Calculated properties

Compound & Symmetry & Method & Result \\
\hline
Al₃Pt₄SiY₂ & P4̄m2, No. 115 & r2SCAN & real part ε_1 of the complex permittivity for 633 nm light -7.5; imaginary permittivity ε″ at 633 nm 13 \\
BaK₂O₂ & P3̄m1, No. 164 & r2SCAN+rVV10 & energy above the ground-state hull 40 meV/atom; cohesion energy 3.77 eV/atom; D_calc 3.96 g/cm3 \\
FeIn₂O₆Sn & P1, No. 1 & HSE06 & computed minimum direct energy gap 0.75 eV; computed fundamental gap including spin–orbit effects 0.72 eV \\
C₁₂H₂₄MnN₆O₈ & P1̄, No. 2 & r2SCAN+rVV10 & magnetic moment 0.10 Bohr magnetons per atom \\
GeHoPd₂ & Pnma, No. 62 & r2SCAN & single-crystal elastic constant C44 41.3 GPa; single-crystal elastic constant C55 54.7 GPa; single-crystal elastic constant C66 54.6 GPa \\
GaInZn & P4/nmm, No. 129 & r2SCAN & single-crystal elastic constant C11 79.4 GPa; single-crystal elastic constant C12 42.0 GPa; single-crystal elastic constant C13 43.8 GPa; single-crystal elastic constant C33 83.5 GPa; single-crystal elastic constant C44 9.9 GPa; single-crystal elastic constant C66 8.7 GPa \\
As₂BaBi & C2/m, No. 12 & r2SCAN+rVV10 & imaginary dielectric function ε_2 (interband only) at 0.5 eV 5.2; imaginary dielectric function ε_2 (interband only) at 0.75 eV 7.2; imaginary dielectric function ε_2 (interband only) at 1 eV 8.4; imaginary dielectric function ε_2 (interband only) at 1.25 eV 12; imaginary dielectric function ε_2 (interband only) at 1.5 eV 14; imaginary dielectric function ε_2 (interband only) at 2 eV 16 \\
Cl₉Cr₂RbTl₃ & P3̄m1, No. 164 & r2SCAN+U+rVV10 & electron effective mass in the ab plane 0.95 m₀; electron effective mass along c 2.6 m₀ \\